1. GaN, Zn–Zn defect pair (Zn_Ga–Zn_Ga), charge 0, spin 1, about Cs symmetry, nucleus: Ga with 4 N at 1.93 to 1.94 Å, 1.93 Å from the atom with the most spin: r2SCAN on HSE06 geometries (remark: probably depends on the cell's size) ⁶⁹Ga nuclear quadrupole coupling eQV_zz/h 3.31 MHz, Voronoi atomic spin population ρ -0.003 electrons
2. monoclinic Ga2O3, Re incorporated on the Ga sublattice (Re_Ga), charge +3, spin 1/2, on the Ga site with 6 O at a mean 2.00 Å, about Cs symmetry, nucleus: Ga with 4 O at 1.81 to 1.94 Å, 3.53 Å from the atom with the most spin, mean of 2 alike: HSE06 hybrid DFT ⁶⁹Ga nuclear quadrupole coupling eQV_zz/h 32.4 MHz, asymmetry parameter of the electric-field-gradient (EFG) tensor 0.14, Voronoi atomic spin population ρ 0.001 electrons, spin-up minus spin-down p occupation in the atom's PAW sphere 0.001 electrons